Calculated properties

Ni adatom on Si-terminated fluorite NiSi2(111), ideal bulk truncation, energetically most favorable termination / RPBE (remark: the same calculation in r2SCAN missed its lab check on pure metals' adatoms; which defect holds an off-stoichiometry is unsure; a lower path may exist; this ideal face wouldn't be stable in equilibrium) / diffusion activation energy Q = E_f + E_m, stoichiometric crystal at 300 °C 2.31 eV